First-principles data

## orthorhombic Li5Y3 [Amm2, #38]
HSE03 results
remark: doubtful
incompressibility: 24 GPa

## Nb2O5 [C2/m]
DFT (r2SCAN) results
incompressibility: 63 GPa

## rhombohedral Ga3Al2N3P2 [R3m, #160]
PET-MAD-S 1.6 (machine-learned potential) results
incompressibility: 126 GPa

## rhombohedral ordered Cs0.5K0.5InF3 [R3, #146]
DFT-PBEsol results
incompressibility: 35 GPa

## LaNi2GeSb [P4/nmm]
PET-OMat-S (machine-learned potential) results
incompressibility: 103 GPa

## tetragonal NbW4Mo5 [P4/mmm, #123]
PET-MAD-S 1.6 (machine-learned potential) results
incompressibility: 205 GPa

## triclinic HgZn2SSe2 [P1, #1]
Stillinger-Weber (force field) results
incompressibility: 69 GPa

## orthorhombic W2Ru2Cu3Ni [Fmmm, #69]
hybrid DFT (HSE06) results
incompressibility: 244 GPa

## CoC [Fm-3m]
DFT-PBEsol results
incompressibility: 342 GPa

## orthorhombic Cs2MgBrCl3 [Immm, #71]
MACE-MPA-0+D3(BJ) (machine-learned potential) results
incompressibility: 21 GPa

## monoclinic Li3AcAs2 [C2/m, #12]
hybrid DFT (HSE06) results
incompressibility: 51 GPa

## orthorhombic Sc6Ru5Sn [Immm, #71]
DFT-PBEsol results
incompressibility: 144 GPa